Relaxed structures from a DFT study of the gas-phase protolysis SiBr4 + CH3SH → SiBr3SCH3 + HBr

They can include metastable forms and fragments. Learned potentials proposed many of the starting structures.

A free molecule (3 Br, 1 C, 3 H, 1 S and 1 Si atoms, singlet), relaxed in ωB97X-D3(BJ):
9
pbc="F F F"
C 0.179 0.099 -1.566
H -0.126 -0.092 -2.603
H 1.155 -0.368 -1.384
H 0.24 1.183 -1.402
S -1.099 -0.641 -0.512
Si -0.298 -0.17 1.355
Br -0.057 1.998 1.615
Br 1.688 -1.062 1.643
Br -1.683 -0.947 2.853
